Crystal & Symmetry & Case & Theory & Remark & Result \\
\hline
(1 1 0)-oriented CePtSi$_2$ surface & Cmcm, orthorhombic & - & r2SCAN & - & work function φ 3.02 eV \\
ordered HgSe$_{0.8}$S$_{0.2}$ & R3m, rhombohedral & - & r2SCAN+rVV10 & - & formation energy -0.22 eV per atom \\
Ba8Ta7TcO16N8 & P4mm & (001) surface & r2SCAN & may be polar & surface formation energy 1.11 J/m2 \\
Cu3Hg2Ga3Te8 & P-4 & - & r2SCAN+rVV10 & - & formation energy -0.27 eV per atom \\
MgSi & P2$_1$/m, monoclinic & dilute limit of Zr doping & r2SCAN & - & dissolution energy of zirconium -1.42 eV; solution enthalpy ΔH$_{sol}$ of Zr at the solid solubility limit 0.55 eV; volume change per Zr solute atom -4.3 Å3 \\
ordered ScMg$_{1.5}$Hg$_{1.5}$ & P6$_3$/mcm, hexagonal & - & r2SCAN & - & compression modulus 57 GPa \\
(0 0 1)-oriented Fe$_5$SiB$_2$ surface & I4/mcm, tetragonal & - & RPBE & - & RPBE adsorption energy of H -0.23 eV; RPBE adsorption energy of S -2.02 eV; RPBE adsorption energy difference E$_{ads}$(H) − E$_{ads}$(S) 1.79 eV \\
ordered Hg$_{0.25}$Zn$_{0.75}$Te & Pmn2$_1$, orthorhombic & phosphorus at an interstitial site & the study of a defect in DD-RSH-CAM (with r2SCAN+rVV10's lattice and size correction) & - & E$_C$ − E$_D$ (DD-RSH-CAM) 1.20 eV; DD-RSH-CAM acceptor transition level of the defect relative to the valence band maximum 0.91 eV; DD-RSH-CAM energy separation between the deepest defect level and the nearer of the VBM and CBM 0.91 eV \\